Simulation summary

We ran r²SCAN+rVV10 on polar orthorhombic (Pca21) HfO2 with Ti on 6.25% of the cation sites ((111) film at +3% biaxial strain, one quasi-random Hf30Ti2O64 cell, uniform polarization reversal through the tetragonal structure) (remark: not checked against measurements) and found that its polarization switching barrier is 45.8 meV per formula unit, its ΔE between final and initial polarization states, E_final − E_initial, with dopants kept on their original sites is 9.7 meV per formula unit, its spontaneous polarization Ps (half the switched charge along c) is 41.2 μC/cm2 and its projection of the spontaneous electric polarisation onto the film normal is 23.3 μC/cm2.

We ran PBEsol on wurtzite AlN with In on 8.33% of the cation sites, with the dopants filling whole columns along c (stress-free, Al44In4N48 cell, lowest unconstrained path found for polarization reversal in 48 formula units) (remark: not checked against measurements) and found that its polarization switching barrier is 90.6 meV per formula unit.

We ran LDA on polar orthorhombic (Pca21) Hf0.5Zr0.5O2 with Al on 3.12% of the cation sites and F on 1.56% of the anion sites (stress-free, one quasi-random Zr16Hf15AlO63F cell, uniform polarization reversal with the polar and spacer layers swapping roles) (remark: not checked against measurements; the band's highest image may be no saddle; another path to the same state is lower) and found that its polarization switching barrier is 129.4 meV per formula unit.

We ran r2SCAN on wurtzite Al0.75Sc0.25N with Zn on 2.08% of the cation sites and O on 2.08% of the anion sites (stress-free, one quasi-random Al35Sc12ZnN47O cell, lowest unconstrained path found for polarization reversal in 48 formula units) (remark: not checked against measurements) and found that its polarization switching barrier is 76.0 meV per formula unit.

We ran r2SCAN on polar orthorhombic (Pca21) HfO2 with Ce on 6.25% of the cation sites, with the dopants filling adjacent cation planes in turn, normal to the polar phase's b axis (stress-free, Hf30Ce2O64 cell, uniform polarization reversal with the polar and spacer layers swapping roles) (remark: not checked against measurements; another path to the same state is lower) and found that its polarization switching barrier is 61.2 meV per formula unit.

When Y-doped polar orthorhombic ZrO2 (Pca2₁) with Y on 6.25% of cation sites and charge-compensating vacancies on 1.56% of O sites (zero stress, single Zr30Y2O63 SQS cell, homogeneous polarization switching with polar and spacer layers interchanged) is calculated with LDA (remark: not checked against measurements), the polarization switching barrier is 29.3 meV per formula unit, the ΔE between final and initial polarization states, E_final − E_initial, with dopants kept on their original sites is 17.5 meV per formula unit and the spontaneous polarization Ps (half the switched charge along c) is 49.8 μC/cm2.

We ran HSE06 on r²SCAN+rVV10 geometries on Pca2_1 Hf0.5Zr0.5O2:W with 6.25% W and 3.12% charge-compensating vacancies, both on the cation sublattice (fully relaxed, one Zr15Hf14W2O64 SQS, lowest unconstrained polarization switching pathway found for 32 f.u.) (remark: not checked against measurements) and found that its polarization switching barrier is 27.9 meV per formula unit.

When wurtzite ZnO doped with 50% Mg on the cation sites ((0001) film, -1% biaxial strain, Zn24Mg24O48 SQS cell, homogeneous polarization switching via the h-BN-like structure) is calculated with PBEsol (remark: not checked against measurements), the polarization switching barrier is 228.5 meV per formula unit and the ΔE between final and initial polarization states, E_final − E_initial, with dopants kept on their original sites is -0.1 meV per formula unit.

We ran HSE06 on r²SCAN+rVV10 geometries on lanthanum-substituted ZrO2 in the ferroelectric o-phase (Pca21) with a cation doping level of 6.25%, a compensating vacancy concentration of 1.56% of O sites and sequential dopant filling of adjacent (001) cation layers (uniform P → −P switching, polar ↔ spacer layer conversion, unstressed Zr30La2O63 cell) (remark: not checked against measurements) and found that its polarization switching barrier is 39.8 meV per formula unit.

We ran LDA on wurtzite-type AlN with calcium substituted on 8.33% and silicon on 8.33% of the cation sites ((0001) film, -2% biaxial strain, one Al40Ca4Si4N48 SQS, lowest-barrier unconstrained switching path found, 48 f.u.) (remark: not checked against measurements) and found that its polarization switching barrier is 85.7 meV per formula unit.

When orthorhombic Pca2₁ HfO2 ((111)-oriented film under -3% epitaxial (biaxial) strain, coherent switching by the shift-across (SA) path through Pbcm) is calculated with LDA (remark: not checked against measurements), the polarization switching barrier is 136.9 meV per formula unit and the spontaneous polarization Ps (half the switched charge along c) is 65.0 μC/cm2.

We ran r2SCAN on wurtzite-type AlN with magnesium substituted on 25% and zirconium on 25% of the cation sites (zero stress, single Al24Mg12Zr12N48 SQS, homogeneous polarization switching via the nonpolar h-BN-like phase) (remark: not checked against measurements) and found that its polarization switching barrier is 54.5 meV per formula unit, its ΔE between final and initial polarization states, E_final − E_initial, with dopants kept on their original sites is -2.3 meV per formula unit and its spontaneous polarization Ps (half the switched charge along c) is 100.4 μC/cm2.

When Ba-doped polar orthorhombic ZrO2 (Pca2₁) with Ba on 3.12% of cation sites and charge-compensating vacancies on 1.56% of O sites (uniform cation-plane-crossing switching path through Pbcm (oxygen crosses), (111) film, ε_biax = 0%, one quasirandom Zr31BaO63 cell) is calculated with r2SCAN (remark: not checked against measurements), the polarization switching barrier is 136.9 meV per formula unit, the ΔE between final and initial polarization states, E_final − E_initial, with dopants kept on their original sites is -0.1 meV per formula unit and the spontaneous polarization Ps (half the switched charge along c) is 64.8 μC/cm2.

We ran LDA on polar orthorhombic (Pca21) ZrO2 with Al on 6.25% of the cation sites and Ta on 6.25% of the cation sites (stress-free, one quasi-random Zr28Al2Ta2O64 cell, lowest unconstrained path found for polarization reversal in 32 formula units) (remark: not checked against measurements; the saddle is unconfirmed) and found that its polarization switching barrier is 13.3 meV per formula unit.

When Al,Nb-codoped polar orthorhombic HfO2 (Pca2₁) with 6.25% Al and 6.25% Nb on the cation sites (zero external stress, single Hf28Al2Nb2O64 SQS cell, concerted ferroelectric switching by O migration across the cation layers via Pbcm) is calculated with LDA (remark: not checked against measurements), the polarization switching barrier is 150.1 meV per formula unit, the ΔE between final and initial polarization states, E_final − E_initial, with dopants kept on their original sites is 2.8 meV per formula unit and the spontaneous polarization Ps (half the switched charge along c) is 71.9 μC/cm2.

When Y-doped polar orthorhombic Hf0.5Zr0.5O2 (Pca2₁) with Y on 12.5% of cation sites and charge-compensating vacancies on 3.12% of O sites (fully relaxed, one Hf14Zr14Y4O62 SQS, lowest unconstrained polarization switching pathway found for 32 f.u.) is calculated with PBEsol (remark: not checked against measurements), the polarization switching barrier is 62.8 meV per formula unit.